DFT results

## 2H-ZnS
PET-MAD-S 1.6 (machine-learned potential) results
average lattice thermal conductivity at 300 K: 41.90 W m⁻¹ K⁻¹
300 K lattice thermal conductivity (LTC) transverse to the c axis: 41.38 W m⁻¹ K⁻¹
lattice thermal conductivity parallel to c (300 K): 42.94 W m⁻¹ K⁻¹
mean phonon thermal conductivity κph at 300 K, excluding phonon-isotope scattering: 47.19 W m⁻¹ K⁻¹
measured: ZnS (wurtzite, P63mc): thermal conductivity 27 W/(m K) (in the basal plane); ZnS (zincblende, F-43m): thermal conductivity 26.4 W/(m K) (273 K, mineral), thermal conductivity 26.4 W/(m K) (273 K, natural mineral)

## GeSiO4 [Cmmm], biaxially strained by -2% in the (001) plane
PET-MAD-S 1.6 (machine-learned potential) results
average lattice thermal conductivity at 300 K: 59.14 W m⁻¹ K⁻¹
mean phonon thermal conductivity κph at 300 K, excluding phonon-isotope scattering: 62.77 W m⁻¹ K⁻¹

## MgZnO2 [P-6m2]
PET-OMat-S (machine-learned potential) results
average lattice thermal conductivity at 300 K: 23.76 W m⁻¹ K⁻¹
300 K lattice thermal conductivity (LTC) transverse to the c axis: 19.25 W m⁻¹ K⁻¹
lattice thermal conductivity parallel to c (300 K): 32.78 W m⁻¹ K⁻¹
mean phonon thermal conductivity κph at 300 K, excluding phonon-isotope scattering: 24.56 W m⁻¹ K⁻¹

## B3 ZnO
DFT (PBEsol) results
average lattice thermal conductivity at 300 K: 51.65 W m⁻¹ K⁻¹
mean phonon thermal conductivity κph at 300 K, excluding phonon-isotope scattering: 58.08 W m⁻¹ K⁻¹
measured: ZnO (wurtzite, P63mc): thermal conductivity 60 W/(m K) (300 K)

## KSbTe2 [R-3m]
r2SCAN meta-GGA results
remark: doubtful
average lattice thermal conductivity at 300 K: 1.021 W m⁻¹ K⁻¹
300 K lattice thermal conductivity (LTC) transverse to the c axis: 1.151 W m⁻¹ K⁻¹
lattice thermal conductivity parallel to c (300 K): 0.762 W m⁻¹ K⁻¹
mean phonon thermal conductivity κph at 300 K, excluding phonon-isotope scattering: 1.024 W m⁻¹ K⁻¹

## Hg3CdMgSe5 [R3m]
DFT (PBEsol) results
remark: doubtful
average lattice thermal conductivity at 300 K: 1.375 W m⁻¹ K⁻¹
300 K lattice thermal conductivity (LTC) transverse to the c axis: 1.673 W m⁻¹ K⁻¹
lattice thermal conductivity parallel to c (300 K): 0.780 W m⁻¹ K⁻¹
mean phonon thermal conductivity κph at 300 K, excluding phonon-isotope scattering: 1.389 W m⁻¹ K⁻¹

## AlSbO3 [R3m]
DFT (PBEsol) results
remark: doubtful: two programs disagree under PBEsol
average lattice thermal conductivity at 300 K: 7.859 W m⁻¹ K⁻¹
300 K lattice thermal conductivity (LTC) transverse to the c axis: 8.246 W m⁻¹ K⁻¹
lattice thermal conductivity parallel to c (300 K): 7.085 W m⁻¹ K⁻¹
mean phonon thermal conductivity κph at 300 K, excluding phonon-isotope scattering: 7.888 W m⁻¹ K⁻¹

## B1 AlN
PET-OMat-S+D3(BJ) (machine-learned potential) results
average lattice thermal conductivity at 300 K: 71.33 W m⁻¹ K⁻¹
mean phonon thermal conductivity κph at 300 K, excluding phonon-isotope scattering: 71.39 W m⁻¹ K⁻¹
measured: AlN (P63mc): thermal conductivity 170 W/(m K) (manufacturer's data)

## ZnLiP [P63mc]
r2SCAN meta-GGA results
average lattice thermal conductivity at 300 K: 5.319 W m⁻¹ K⁻¹
300 K lattice thermal conductivity (LTC) transverse to the c axis: 5.274 W m⁻¹ K⁻¹
lattice thermal conductivity parallel to c (300 K): 5.411 W m⁻¹ K⁻¹
mean phonon thermal conductivity κph at 300 K, excluding phonon-isotope scattering: 5.407 W m⁻¹ K⁻¹

## CdSe [Pmmn]
PET-OMat-S (machine-learned potential) results
average lattice thermal conductivity at 300 K: 1.770 W m⁻¹ K⁻¹
mean phonon thermal conductivity κph at 300 K, excluding phonon-isotope scattering: 1.783 W m⁻¹ K⁻¹
measured: CdSe (P63mc): thermal conductivity 6.3 W/(m K) (300 K)

## Ga2CdO4 spinel
r2SCAN meta-GGA results
average lattice thermal conductivity at 300 K: 12.27 W m⁻¹ K⁻¹
mean phonon thermal conductivity κph at 300 K, excluding phonon-isotope scattering: 12.40 W m⁻¹ K⁻¹

## Si7C [P-4m2], biaxially strained by -0.8% in the (110) plane
PET-OMAD-S (machine-learned potential) results
average lattice thermal conductivity at 300 K: 35.99 W m⁻¹ K⁻¹
300 K lattice thermal conductivity (LTC) transverse to the c axis: 39.92 W m⁻¹ K⁻¹
lattice thermal conductivity parallel to c (300 K): 28.12 W m⁻¹ K⁻¹
mean phonon thermal conductivity κph at 300 K, excluding phonon-isotope scattering: 36.97 W m⁻¹ K⁻¹

## SnGeSi4 [I-4m2], +2.4% shear, axes [110] and [001]
r2SCAN meta-GGA results
remark: doubtful: the differences between the cells may be largely numerical noise or rounding
average lattice thermal conductivity at 300 K: 40.40 W m⁻¹ K⁻¹
300 K lattice thermal conductivity (LTC) transverse to the c axis: 46.95 W m⁻¹ K⁻¹
lattice thermal conductivity parallel to c (300 K): 27.30 W m⁻¹ K⁻¹
mean phonon thermal conductivity κph at 300 K, excluding phonon-isotope scattering: 46.27 W m⁻¹ K⁻¹

## AlSc3N4 [Cmmm]
PET-OMAD-S (machine-learned potential) results
average lattice thermal conductivity at 300 K: 14.59 W m⁻¹ K⁻¹
mean phonon thermal conductivity κph at 300 K, excluding phonon-isotope scattering: 14.60 W m⁻¹ K⁻¹

## zircon-type VLuO4
PET-MAD-S 1.6+D3(BJ) (machine-learned potential) results
average lattice thermal conductivity at 300 K: 6.744 W m⁻¹ K⁻¹
300 K lattice thermal conductivity (LTC) transverse to the c axis: 6.011 W m⁻¹ K⁻¹
lattice thermal conductivity parallel to c (300 K): 8.210 W m⁻¹ K⁻¹
mean phonon thermal conductivity κph at 300 K, excluding phonon-isotope scattering: 6.750 W m⁻¹ K⁻¹
measured: thermal conductivity 7.5 W/(m K) (single crystal, along a, undoped, approximate literature average), thermal conductivity 9.77 W/(m K) (zircon type, along c)

## Ga4CN2O [I-42m]
PET-OMAD-S (machine-learned potential) results
average lattice thermal conductivity at 300 K: 50.28 W m⁻¹ K⁻¹
300 K lattice thermal conductivity (LTC) transverse to the c axis: 49.96 W m⁻¹ K⁻¹
lattice thermal conductivity parallel to c (300 K): 50.93 W m⁻¹ K⁻¹
mean phonon thermal conductivity κph at 300 K, excluding phonon-isotope scattering: 52.10 W m⁻¹ K⁻¹